First-principles data

LAK on r2SCAN geometries gives P63mc AlN containing 1.3×10²¹ cm⁻³ of Si_Al substitutional defects (2.78% of Al sites) (neutral dopants in periodic images, cell of undoped host at r2SCAN, Cs, no SOC) (remark: not checked against measurements; another form is close in energy, and other methods may prefer it) a CB velocity ratio (doped/undoped, corrected for zone folding, at the EF expected for 1 e⁻ per dopant) of 0.96, a fraction of spectral weight remaining in the unfolded conduction band at the one-electron-per-dopant filling level of 87 %, a relative Si weight in conduction-band states at the one-electron-per-dopant filling level of 6.0 % and a fraction of the conduction band on the replaced host atom prior to doping, at the filling level for one electron per dopant of 1.9 %.

LAK on r2SCAN geometries predicts that rutile GeO2 (P42/mnm) with a 6.25% Ce fraction on the Ge sublattice (2.2×10²¹ cm⁻³) (supercell with periodic neutral dopants, lattice constants from r2SCAN for the undoped host, mmm site, no spin-orbit) (remark: not checked against measurements; another form is close in energy, and other methods may prefer it) has a CB velocity ratio (doped/undoped, corrected for zone folding, at the EF expected for 1 e⁻ per dopant) of 1.02, a fraction of spectral weight remaining in the unfolded conduction band at the one-electron-per-dopant filling level of 81 %, a relative Ce weight in conduction-band states at the one-electron-per-dopant filling level of 1.9 % and a fraction of the conduction band on the replaced host atom prior to doping, at the filling level for one electron per dopant of 3.4 %.

HSE06 on r2SCAN geometries predicts that crystalline ZnSe (F-43m) containing 6.25 Al_Zn impurities per hundred Zn sites (1.4×10²¹ cm⁻³) (periodic charge-neutral doping, pristine r2SCAN lattice constants, SOC not included) (remark: not checked against measurements) has a carrier group velocity at the Fermi surface divided by that of the pristine host band, corrected for the array's zone folding of 1.01, an unfolded-band spectral weight at kF of 95 %, a site-projected band weight on Al (Fermi surface) of 6.5 % and a Fermi-surface band character from the original atom on the dopant site, before substitution of 3.5 %.

TASK on r2SCAN geometries predicts that R3m-structured InGaZnO4 with 7.7×10²⁰ Ta atoms per cubic centimeter in place of 6.25% of its Zn atoms (ordered uncharged dopants of point symmetry m, crystal with separate gallium and zinc layers, r2SCAN-optimized lattice of the undoped material, spin-orbit effects ignored) (remark: not checked against measurements) has a carrier group velocity at the Fermi surface divided by that of the pristine host band, corrected for the array's zone folding of 0.92, an unfolded-band spectral weight at kF of 84 %, a site-projected band weight on Ta (Fermi surface) of 6.6 % and a Fermi-surface band character from the original atom on the dopant site, before substitution of 0.5 %.

HSE06 on r2SCAN geometries gives BAs (F-43m) at a substitutional Sn doping level of 5.7×10²⁰ cm⁻³ (B-site dopant fraction x = 1.56%) (periodic charge-neutral doping, pristine r2SCAN lattice constants, SOC not included) (remark: not checked against measurements) a carrier group velocity at the Fermi surface divided by that of the pristine host band, corrected for the array's zone folding of 0.99, an unfolded-band spectral weight at kF of 81 %, a site-projected band weight on Sn (Fermi surface) of 5.5 % and a Fermi-surface band character from the original atom on the dopant site, before substitution of 0.7 %.

DFT (r2SCAN) predicts that the monoclinic β polymorph of Ga2O3 (C2/m) with Ga-site Y doping (site fraction 8.33%, dopant density 3.2×10²¹/cm³) (periodic supercell, dopant charge state q = 0, site next to 6 O, undoped r2SCAN cell parameters, SOC not included) (remark: not checked against measurements) has a CB velocity ratio (doped/undoped, corrected for zone folding, at the EF expected for 1 e⁻ per dopant) of 0.99, a fraction of spectral weight remaining in the unfolded conduction band at the one-electron-per-dopant filling level of 87 %, a relative Y weight in conduction-band states at the one-electron-per-dopant filling level of 2.1 % and a fraction of the conduction band on the replaced host atom prior to doping, at the filling level for one electron per dopant of 4.0 %.

HSE06 on r2SCAN geometries gives GaAlAs2 (space group P-4m2) in which Zn replaces 6.25% of the Ga atoms (6.8×10²⁰ cm⁻³) (ordered alloy, neutral dopants in a periodic supercell, undoped r2SCAN lattice parameters, without SOC) (remark: not checked against measurements) a carrier group velocity at the Fermi surface divided by that of the pristine host band, corrected for the array's zone folding of 0.99, an unfolded-band spectral weight at kF of 96 %, a site-projected band weight on Zn (Fermi surface) of 2.1 % and a Fermi-surface band character from the original atom on the dopant site, before substitution of 0.9 %.

TASK on r2SCAN geometries gives wurtzite CdS (P63mc) with Al on 2.78% of the Cd sites (5.5×10²⁰ cm⁻³) (periodic array of neutral dopants, at the undoped r2SCAN+rVV10 lattice, no spin-orbit coupling) (remark: not checked against measurements) a carrier group velocity at the Fermi surface divided by that of the pristine host band, corrected for the array's zone folding of 0.99, an unfolded-band spectral weight at kF of 98 %, a site-projected band weight on Al (Fermi surface) of 0.7 % and a Fermi-surface band character from the original atom on the dopant site, before substitution of 1.5 %.

DFT (r2SCAN) gives In-doped MgZnO2 (Pmc2₁) with 3.12% of the Mg sites replaced by In (6.6×10²⁰ cm⁻³) (ordered alloy, neutral dopants in a periodic supercell, undoped r2SCAN lattice parameters, without SOC) (remark: not checked against measurements) a carrier group velocity at the Fermi surface divided by that of the pristine host band, corrected for the array's zone folding of 0.93, an unfolded-band spectral weight at kF of 76 %, a site-projected band weight on In (Fermi surface) of 15 % and a Fermi-surface band character from the original atom on the dopant site, before substitution of 0.3 %.

DFT (r2SCAN) predicts that heavily Si-doped AlN (P6₃mc) at a doping level of 6.7×10²⁰ cm⁻³ (1.39% of Al replaced) (neutral dopants in periodic images, cell of undoped host at r2SCAN, Cs, no SOC) (remark: not checked against measurements; another form is close in energy, and other methods may prefer it) has a CB velocity ratio (doped/undoped, corrected for zone folding, at the EF expected for 1 e⁻ per dopant) of 0.97, a fraction of spectral weight remaining in the unfolded conduction band at the one-electron-per-dopant filling level of 93 %, a relative Si weight in conduction-band states at the one-electron-per-dopant filling level of 2.1 % and a fraction of the conduction band on the replaced host atom prior to doping, at the filling level for one electron per dopant of 0.6 %.

LAK on r2SCAN+rVV10 geometries predicts that γ-InSe (R3m) with 2 at.% of the In sublattice occupied by Si (3.4×10^20 cm^-3) (bulk layered crystal, periodic neutral dopants, site beside 3 Se and 1 In (lower half of its layer, along z), undoped r2SCAN+rVV10 lattice, site symmetry 3m, no SOC) (remark: not checked against measurements; another form is close in energy, and other methods may prefer it) has a carrier group velocity at the Fermi surface divided by that of the pristine host band, corrected for the array's zone folding of 0.90, an unfolded-band spectral weight at kF of 92 %, a site-projected band weight on Si (Fermi surface) of 4.1 % and a Fermi-surface band character from the original atom on the dopant site, before substitution of 1.4 %.

HSE06 on r2SCAN geometries predicts that Zn2SnO4 (P4122) doped with 1.5×10^21 cm^-3 Ge on Sn sites (12.5% substitution) (periodic charge-neutral doping, pristine r2SCAN lattice constants, SOC not included) (remark: not checked against measurements) has a CB velocity ratio (doped/undoped, corrected for zone folding, at the EF expected for 1 e⁻ per dopant) of 1, a fraction of spectral weight remaining in the unfolded conduction band at the one-electron-per-dopant filling level of 99 %, a relative Ge weight in conduction-band states at the one-electron-per-dopant filling level of 2.0 % and a fraction of the conduction band on the replaced host atom prior to doping, at the filling level for one electron per dopant of 3.0 %.